Simulation summary

According to HSE06, AlN2Sc [P6_3mc, no. 186] has a mean atomic volume of 11 Å³/atom. According to PBEsol against the same mixture, H2NaO4V [Fdd2, no. 43] (compare: mixture) has a PBEsol energy relative to the mixture of competing phases of 46 meV atom⁻¹. According to r²SCAN+rVV10, L21 AlCu2Sc has a mean atomic volume of 14 Å³/atom. According to r²SCAN, MgSO4·H2O [C2/c, no. 15] has a r2SCAN high-frequency relative permittivity of 2.38.